## CH2C(C)O* → CH2* + CCO* on Ru(0001)
RPBE//rev-vdW-DF2 results
remark: not checked against measurements
reaction energy for separately adsorbed reactants and products: -0.49 eV

## TiN(111), with a full layer of O in the places of the next N, and H on one O in three, reaction O-H* + hexyne → O-(hexyne·H)* (hexyne = 3-hexyne), 0.93 nm² cell
r²SCAN+rVV10 results
remark: this method missed its lab check on barriers; a higher saddle may lie on the way; its electronic state is in doubt
transition-state energy relative to the adsorbed state: 0.94 eV
E_TS relative to the separated reactants: 0.07 eV

## gas-phase reaction WOF4 + N2H4 → WO(NH2NH)F3 + HF
PW6B95-D3(BJ)//ωB97X-D3(BJ) results
remark: the same calculation in ωB97M-V missed its lab check on activation energies; the saddle lies below the separated products
activation enthalpy at 298 K relative to the separated reactants on the singlet surface: 1.2 kJ/mol

## one Sb atom filling a single Co vacancy 3.8 Å beneath the Si-terminated (111) facet of CoSi2
rev-vdW-DF2 results
remark: this method missed its lab check on pure metals; the thin clean slab is slightly more stable with its upper planes slid; metastable, as a structure with a displaced host atom lies lower
substitutional formation energy E_f (μ_Sb from gaseous SbH3 minus 3/2 H2, μ_Co from ferromagnetic solid Co): 2.25 eV

## pair of bare Ru(0001) and, as its reference, amorphous InGaZnO4 with 6.9 OH/nm², initial uptake of bis(ethylcyclopentadienyl)ruthenium after the inhibitor (dimethylamino)trimethylsilane (100 Pa; a full layer wherever it stays), gas-phase precursor at a pressure of 10 Pa
transition-state theory on rev-vdW-DF2//r²SCAN+rVV10 (no better than guessing on published processes) results
remark: this method missed its lab check on sticking probabilities; first steps on ideal surfaces, not a film's selectivity; one patch of a glass that a learned potential made; the slab has a lower form; this approach missed its lab check on selectivity; uptake on InGaZnO4 may be too low; uptake on Ru(0001) is rough
decadic logarithm of the uptake rate ratio r(Ru(0001))/r(InGaZnO4) at 150 °C: 53.4
decadic logarithm of the uptake rate ratio r(Ru(0001))/r(InGaZnO4) at 250 °C: 43.1
decadic logarithm of the uptake rate ratio r(Ru(0001))/r(InGaZnO4) at 350 °C: 36.1

## wurtzite GaN, vacancy–arsenic defect pair (v_Ga–As_N), charge -2, spin 1/2, about Cs symmetry, nucleus: Ga with 3 N at 1.94 to 1.97 Å and 1 As at 2.37 Å, 2.37 Å from the atom with the most spin
hybrid DFT (HSE06) results
remark: the isotropic part lacks core polarization
isotropic hf interaction constant a of ⁶⁹Ga: 73.7 MHz
Ga-69 dipolar hyperfine constant A_dip (A∥ = A_iso + 2A_dip): 10.5 MHz

## gaseous GePhCl3, name: trichloro(phenyl)germane
PBE0-D3(BJ)//ωB97X-D3(BJ) results
remark: not checked against measurements
VIE: 9.67 eV
IP_ad: 9.38 eV
adiabatic electron affinity E_ea: 1.37 eV
negative-ion vertical detachment energy: 3.11 eV

## Ti2N (P42/mnm), gold-on-nitrogen substitution
DFT (r2SCAN) results
Au site moment, m(Au): 0.0 μ_B
V_rel: 18.3 Å³
nearest Au–Ti separation: 2.26 Å

## amorphous In-Ga-Zn oxide (In:Ga:Zn = 1:3:6), O atom (neighbours Zn at 1.88 Å (which has 5 O), Ga at 1.89 Å (4 O), Zn at 1.92 Å (4 O); 2.42 Å from the defect) at interstitial H (charge -1; as H on metal; nearest metals Ga at 1.6 Å, Zn at 1.9 Å, Ga at 2.5 Å, Zn at 3.2 Å and Zn at 3.5 Å)
HSE06 ΔSCF on r²SCAN geometries results
remark: not checked against measurements; a learned potential made the glass; usually not the lowest form at this charge; without the cell's charged background, about 0.2 eV higher per unit of positive charge
ΔBE(O 1s) relative to the O mean in the defect-free film: -0.94 eV

## dehydrated surface of amorphous SiO2 bearing strained, exposed Si centers and 1.4 free OH groups per square nanometer, reaction SiH3Cl → SiH3* + Cl*, A = 1.45 nm², P = 10 Pa
transition-state theory on r²SCAN+rVV10 results
remark: this method missed its lab check on sticking probabilities; one patch of a glass that a learned potential made; the slab has a lower form
log10 of the net rate per site in s⁻¹ at 150 °C, ignoring competing reactions: -2.2
log10 of the net rate per site in s⁻¹ at 250 °C, ignoring competing reactions: -1.7
log10 of the net rate per site in s⁻¹ at 350 °C, ignoring competing reactions: -1.4
log10 of the net rate per site in s⁻¹ at 450 °C, ignoring competing reactions: -1.1

## 1:1 complex formation in water (RuOF4(HF) + HF ⇄ RuF6(H2O))
PBE0-D3(BJ)/SMD//B3LYP-D4 with no outer waters results
remark: not checked against measurements, and ωB97M-V/SMD's mean absolute error on binding constants is 8.1 log units
log K value for the reaction at 25 °C: -26.0

## amorphous phase of In-Ga-Zn-O with 5:1:3 cation stoichiometry, O atom (bonded to 2 In and 2 Zn at 2.03 to 2.37 Å), pristine, quenched model 1
HSE06 on r²SCAN geometries results
remark: such values missed their lab check; a learned potential made the glass; the sign means little, as η is near 1
¹⁷O NMR quadrupolar coupling parameter C_Q: 2.95 MHz

## (-111) crystal plane of beta-phase ZrF4, as a surface, reaction Zr* + F* + H(Me2amd)(g) → Zr(Me2amd)* + HF(g) (Me2amd = N,N'-dimethylacetamidinate) at a top Zr atom (originally bonded to 6 F), 1.80 nm² slab cell
RPBE//r²SCAN+rVV10 results
remark: not checked against measurements
reaction energy of the ligand's uptake: 0.62 eV

## OH on an outer site of N in free-standing monolayer MoSi2N4
dielectric-dependent range-separated hybrid r²SCAN results
most stable charge state for E_F at midgap: 0.00 e
stable charge state, max.: 1 e
lowest stable charge state: 0.00 e

## a 5-layer stack of WS2 in AbA CaC AbA BcB CaC stacking, sites lettered from the bottom, anions in capitals
HSE06 on r²SCAN+rVV10 geometries results
remark: not checked against measurements
E_VBM(Γ) − E_vac (top side): -5.602 eV
layer-projected weight of the valence band maximum (VBM) on layer 1 from the bottom: 2 %
layer-projected weight of the valence band maximum (VBM) on layer 2 from the bottom: 13 %
layer-projected weight of the valence band maximum (VBM) on layer 3 from the bottom: 32 %
layer-projected weight of the valence band maximum (VBM) on layer 4 from the bottom: 39 %
layer-projected weight of the valence band maximum (VBM) on layer 5 from the bottom: 13 %

## a-Ga-Zn-O (cation ratio Ga:Zn = 1:2), Ga atom (neighbours O at 1.87, 1.88, 2.08 and 2.09 Å; nearest metal Zn at 2.85 Å; 1.94 Å from the defect) with the most spin in its sphere at an O vacancy (charge +1; the missing O was bonded to 1 Ga and 3 Zn; nearest metals Ga at 1.9 Å, Zn at 2.2 Å, Zn at 2.3 Å, Zn at 2.5 Å and Zn at 3.5 Å)
LAK on r²SCAN geometries results
remark: not checked against measurements; a learned potential made the glass; it may ionize in a larger cell; the isotropic part lacks core polarization; this form is never the stable one in HSE06
isotropic hyperfine parameter for ⁶⁹Ga: 2613 MHz
smallest-magnitude ⁶⁹Ga A-tensor principal value: 2552 MHz
⁶⁹Ga HFC tensor principal value of intermediate magnitude: 2557 MHz
⁶⁹Ga hyperfine principal value (largest in magnitude): 2729 MHz

## TiSi (Pnma), titanium vacancy defect
RPBE + dilute-defect thermodynamics results
remark: the same calculation in r2SCAN missed its lab check on diffusion in compounds
effective defect formation energy E_f,eff from the local Arrhenius slope of concentration at 300 °C, stoichiometric compound: 2.09 eV
effective formation energy at 300 °C with 0.2 at.% excess Si: 0.47 eV
effective formation energy at 300 °C with 0.2 at.% excess Ti: 3.68 eV

## gas-phase reaction WCl5Br → WCl5 + Br
ωB97M-V//PBE0-D3(BJ) results
remark: unsure, as CCSD(T) disagrees; spin-orbit coupling is treated only roughly
bond dissociation enthalpy (BDE) at 298 K: 105.1 kJ/mol
Δ_rG (298 K, 1 bar): 63 kJ/mol
Δ_rG (500 K, 1 bar): 34 kJ/mol
Δ_rG (700 K, 1 bar): 6 kJ/mol

## Si46N32C26H28 model of a-SiCN:H at 21 at% H, reaction Si-H + HF → Si-F + H2 of one molecule with one Si-H bond, at one 1.49 Å bond picked as typical, with the attacked Si bonded to H at 1.49, N at 1.80, C at 1.88 and C at 1.96 Å, and the leaving H to 1 Si
rev-vdW-DF2 on r²SCAN+rVV10 geometries results
remark: barely checked against measurements; the glass is a bond-switching model; this glass's gap and easiest reactions may be those of defects; probably about 0.2 eV too low, to judge by coupled cluster on molecules
ΔE‡ (relative to the separated gas molecule and glass): 1.04 eV
transition-state energy above the molecule's lowest state beside the bond: 1.53 eV

## gas-phase dissociative ionization e⁻ + WO(NMe2)2 → WO(NMe2) + NMe2⁺ + 2 e⁻
r²SCAN-D4//ωB97X-D3(BJ) results
remark: not checked against measurements; a ground state's spin is unsure; the ion is taken intact, though it has a lower isomer
thermodynamic energy threshold E_thr at 0 K: 12.59 eV

## gaseous SnMe(NMe2), name: (dimethylamido)(methyl)tin
ωB97X-D3(BJ) results
Sn–C distance (center to ligand): 2.180 Å
Sn-N internuclear distance: 2.020 Å
θ_C-Sn-N: 97 degrees

## amorphous In-Ga-Zn oxide (In:Ga:Zn = 5:1:6), In atom (bonded to 6 O; 2.86 Å from the defect) at interstitial H (charge -1; as H on metal; nearest metals In at 2.1 Å, In at 2.2 Å, In at 2.2 Å, In at 2.9 Å and Zn at 2.9 Å)
DFT (r2SCAN) results
remark: not checked against measurements; a learned potential made the glass; usually not the lowest form at this charge; without the cell's charged background, about 0.2 eV higher per unit of positive charge; with the core hole its sign may differ
initial-state contribution to the In 1s binding energy shift from the average over In atoms in the defect-free film: 0.18 eV
In 1s binding energy shift in the initial-state approximation, relative to the same atom without the defect: 0.01 eV

## the gas-phase dissociation Ta(O)Me3 → TaMe3 + O
r²SCAN-D4//ωB97X-D3(BJ) results
remark: not checked against measurements; a ground state's spin is unsure
bond cleavage energy at 0 K: 8.75 eV

## CuAl2 (I4/mcm), diffusion of interstitial iodine, via a kick-out step in which I replaces a lattice Al atom
RPBE on rescaled r²SCAN geometries results
remark: not checked against measurements; the small cell strains the interstitial, raising its energy; the small cell strains the saddle, raising its energy; the whole cell distorts at a saddle, so it may depend much on the cell's size
activation energy for migration along [001] neglecting zero-point energy: 0.65 eV
activation energy for migration parallel to [001] including r2SCAN zero-point energy: 0.64 eV